BEEF-vdW on rescaled rev-vdW-DF2 geometries gives Zn in place of one W atom 3.1 Å below the W(100) surface (remark: the same calculation in rev-vdW-DF2 missed its lab check on pure metals) a Zn_W defect formation energy with chemical potentials from solid Zn and solid W of 1.17 eV and a ΔE_seg (this site minus the equivalent site at 4.6 Å depth) of -0.32 eV.
transition-state theory on ωB97M-V//r²SCAN+rVV10 predicts that the reaction O-H* + HfCp(NMe2)3 → O-Hf(C5H5)(NMe2)2* + HNMe2 (HfCp(NMe2)3 = (cyclopentadienyl)tris(dimethylamido)hafnium) at a full inhibitor layer of butyl(dimethylamino)dimethylsilane (bound by SiMe2(nBu)(NMe2) + H* → SiC6H15* + C2H7N; 2.1 per nm²), less one molecule per cell, on amorphous SiO₂ with 4.1×10¹⁴ OH/cm² (surface cell area 1.45 nm², p = 10 Pa) (remark: not checked against measurements; an unconfirmed saddle; one patch of a glass that a learned potential made; the slab has a lower form; with estimated vibrations) has an Arrhenius activation energy at 250 °C, relative to the adsorbed state of 0.10 eV, a log10(k/s⁻¹) from the adsorbed state at 250 °C of 10.8, a log10 of the reverse rate constant in s⁻¹ at 250 °C of 2.4 and a log10 of the reactive sticking coefficient at 250 °C of 0.0.
r²SCAN+rVV10 predicts that monoclinic (P21/c) ZrO2 with Si on 6.25% of the cation sites (clamped to the polar phase's (111) plane at -1% biaxial strain, in its own lowest orientation, one quasi-random Zr30Si2O64 cell) (remark: not checked against measurements; the monoclinic phase is strongly distorted) has a one third of the trace of the optical dielectric tensor of 4.77.
r²SCAN ΔSCF on r²SCAN+rVV10 geometries gives a Si atom (in C5H16NSi2; bonded to N and 3 C) of reacted SiMe3(NHSiMe3) (split into C5H16NSi2 (on Ru) and CH3 (on Ru)) on clean RuAl(110) (surface concentration Γ = 1.00 nm⁻²) (remark: its lab check passed, but had no case like this; other products may be lower) a Si 2p3/2 core-electron binding energy (CEBE) from E_F on a scale anchored to one measured line of 100.82 eV.
PBEsol + Landauer transport gives the Mo(110)/TaN(001)/Mo(110) stack (bcc Mo, 4 atomic planes of rocksalt TaN) (stack listed bottom to top, 7:5:7 surface unit cells, maximum strain 0.9%, twist between close-packed rows of successive crystals 9° then 9°) (remark: the same calculation in r2SCAN missed its lab check on sharp joins of pure metals; an idealized interface) a specific resistance (resistance × area) of 4.08 fΩ m², an electron reflection coefficient R (mean) of 83.1 % and a specific Landauer conductance (per unit area) of 0.2037 ×10¹⁵ S/m².
ωB97M-V/SMD//B3LYP-D4 gives the first transition state in the aqueous cleavage of the Si-O bond of SiF2-O in the ring SiF2O(SiH2O)2 (a cluster model of strained SiO2) by water (helped by H3PO4) (3 further explicit waters, etchant at 1 mol/L, associative path; at this point: Si-O forms) a Wiberg index of the scissile Si–O bond to the leaving group of 0.70, an intrinsic atomic orbital partial charge on the central silicon atom of 2.00 e, a q_IAO(leaving O) of -1.01 e and a Wiberg index of the developing Si···O bond of 0.25.
r2SCAN meta-GGA gives Cl substituting for Al at the coincidence interface of NiAl(110) with O-terminated α-quartz SiO2(0001) (substituting on the most open Al site, one solute atom per 1.74 nm², matched at 15:8 surface cells, rotated by 30°, SiO2 strained by 2.9% and 0.8%) (remark: not checked against measurements; an idealized interface, with no sites tried inside the SiO2; the partner has distorted; a lower, rearranged form isn't counted; the solute relaxes over 1 Å off that site) an E_seg relative to a substitutional site in bulk NiAl (negative if bound) of -3.93 eV.
rev-vdW-DF2 on r²SCAN+rVV10 geometries predicts that one CO molecule in hydrogenated amorphous carbon with 36 atomic percent hydrogen (simulated as C₉₆H₅₄) (guest in the most stable position of one cell, its centre 2.3 Å from the nearest atom of the empty glass, nearest guest–host pair O–H at 2.38 Å) (remark: not checked against measurements; the glass is a bond-switching model; for the intact gas, which may also react with the glass) has a solution energy (relative to the free gas, negative if bound) of -0.13 eV.
optB88-vdW//r²SCAN+rVV10 predicts that the reaction O-H* + Ru(tmm)(CO)3 → O-Ru(CO)3(tmm·H)* (Ru(tmm)(CO)3 = tricarbonyl(trimethylenemethane)ruthenium) at a full inhibitor layer of aniline (bound by aniline + OH* → C6H6N* + H2O; 2.3 per nm²) on hydroxylated m-ZrO₂(1̄11), bridging OH coverage 4.5 nm⁻² (surface cell area 1.33 nm²) (remark: not checked against measurements) has a reaction energy from the separated reactants to the adsorbed products of -0.02 eV.
r²SCAN with semicore states predicts that a Zn atom (bonded to 3 O at 1.83 to 2.01 Å) in amorphous InGaZnO4 of low density (4.75 g/cm³) (defect-free, quenched sample 2) (remark: such values missed their lab check; a learned potential made the glass) has a ⁶⁷Zn C_Q of 53.7 MHz.
CCSD(T) with measured sublimation enthalpies gives the reaction RuOF4(g) + 2 NH3(g) → Ru(s) + N2(g) + H2O(g) + 4 HF(g) a reaction enthalpy ΔH at T = 298 K of -5.52 eV.
HSE06 ΔSCF on r²SCAN geometries gives a substitutional boron dopant next to a substitutional antimony dopant in silicon-I (charge 0, atom: B with 3 Si at 2.07 to 2.08 Å and 1 Sb at 2.31 Å, part of the defect) (remark: such values missed their lab check, which had only other elements; one k-point can split like atoms by about 0.3 eV) a B 1s core-level binding energy shift relative to substitutional B on the Si site in charge state -1 of 0.73 eV.
r²SCAN+rVV10//rev-vdW-DF2 predicts that the elementary step Al(CH₃)₂ClF* → Al(CH₃)₂F* + Cl* at the Al/Rh-terminated (110) surface of RhAl (remark: this method puts whole depositions too far uphill) has an energy of reaction with all species adsorbed separately of -0.46 eV.
RPBE//rev-vdW-DF2 predicts that the reaction Cu(P(CH3)3)(acac)* → Cu(CH3C(O)CHC(CH2)O)(P(CH3)3)* + H* on Al-terminated θ-CuAl2(001) (acac: acetylacetonate) (remark: a reactant or product has no intact minimum) has an apparent activation energy relative to the gas-phase reactant of 0.01 eV.
r2SCAN meta-GGA gives an O atom (bonded to 1 In and 2 Ga; 3.02 Å from the defect) at an O vacancy holding one H (charge +1; as H on metal; the missing O was bonded to 1 In and 2 Ga; nearest metals Zn at 2.0 Å, In at 2.3 Å, Ga at 2.7 Å, Ga at 3.1 Å and Ga at 3.4 Å) in amorphous InGaZnO_x (In/Ga/Zn molar ratio 1/4/1) (remark: such values missed their lab check; a learned potential made the glass; includes a lasting rearrangement of the glass) an electric quadrupole coupling constant C_Q of the O-17 nucleus of 6.25 MHz and a quadrupolar asymmetry parameter η_Q of 0.41.
r²SCAN+rVV10 gives rhodium cluster (n = 4) on a monolayer MoSe₂ support (lowest-energy structure found, unreacted with the surface) (remark: this method missed its lab check) a cluster binding energy per atom vs. separated adatoms on the surface (positive = bound) of 0.74 eV, an E/atom above the bulk metal of 2.36 eV and an E_b = (E_slab + n E_atom − E_cluster/slab)/n of 3.42 eV.